First-principles data

When a free-standing (100) film of 8 cation layers cut from tetragonal (P42/nmc) HfO2 (indexed on a 3.6 × 3.6 × 5.2 Å cell, with 1 × (O replaced by NH) on each face per 37 Å² cell) is calculated with r2SCAN+rVV10 (remark: not checked against measurements; the film left that phase as it relaxed, and what it became depends on the search), the out-of-plane distance between metal-ion layers 1 and 2, numbered from each free surface and averaged over the two is 1.202 angstrom, the out-of-plane distance between metal-ion layers 2 and 3, numbered from each free surface and averaged over the two is 2.442 angstrom, the out-of-plane distance between metal-ion layers 3 and 4, numbered from each free surface and averaged over the two is 1.319 angstrom and the out-of-plane distance between metal-ion layers 4 and 5, numbered from each free surface and averaged over the two is 2.350 angstrom.